First-principles data

Calculations on TaV2W3 [Amm2, #38] with HSE yield a volume of 15 Å³/atom.
Calculations on CaCo2Si2N [I4/mmm, #139] with r²SCAN yield a volume of 14 Å³/atom.
With r²SCAN, we obtain for ordered AlP0.75As0.25 [R3m, #160] (-1% biaxial strain in the (0001) plane) a volume of 21 Å³/atom.
With HSE, we obtain for ordered Ta0.5Nb0.5C [R3m, #160] a volume of 11 Å³/atom.